formula & space group & case & method & remark & result \\
\hline
TaLi2AsO6 & R-3 & - & PET-OMat-S (machine-learned potential) & without LO-TO splitting & highest zone-center phonon frequency 844 cm-1 \\
B2NP & P3m1 & -1% biaxial strain in the (11-20) plane & DFT-LDA & without LO-TO splitting & highest zone-center phonon frequency 1007 cm-1 \\
Ti2PbSrO6 & I4mm & - & MACE-MPA-0 (machine-learned potential) & - & volume 12.7 Å³/atom \\
VMoN2 & P4/mmm & - & r2SCAN+rVV10 & - & theoretical band gap 0.00 eV \\
V2TiWO8 & P2/m & -1.5% [001] uniaxial strain & GGA-PBE & - & net magnetic moment 0.28 μB/atom \\
Sn3SiO8 & P2 & - & GGA-PBEsol & - & formation energy -1.96 eV/atom \\
4H-carborundum & P6_3mc & (0001) biaxial strain, ε = -2.4% & GGA-PBE & - & energy relative to the unstrained cell 23.29 meV/atom; mean in-plane stress, positive in tension -15.42 GPa \\
Ru3LaSi2 & P6/mmm & external pressure of 4 GPa & GGA-PBE & - & density of states within about 0.2 eV of the Fermi level 0.908 states/eV per atom \\
Hf2Zr2CN3 & R3m & - & GGA-PBEsol & - & density of states within about 0.2 eV of the Fermi level 0.282 states/eV per atom \\
Pt2Pd2GeSi3 & Pm & -2.4% biaxial strain in the (001) plane & GGA-PBEsol & - & lattice constant a 5.466 Å; lattice constant b 3.492 Å; lattice constant c 6.182 Å; density 10.70 g/cm³; mean distance to the nearest neighbour 2.420 Å; shortest distance from Ge to its first shell of neighbours 2.465 Å \\
rock-salt scandium mononitride & - & (001) biaxial strain, ε = -3% & GGA-PBEsol & - & lowest optical phonon at the zone centre (negative if imaginary) 223.0 cm⁻¹ \\
chromium(VI) oxide (CrO3) & Ama2 & +3% [100] uniaxial strain & optB88-vdW & doubtful & mean electron effective mass 4.59 m_e \\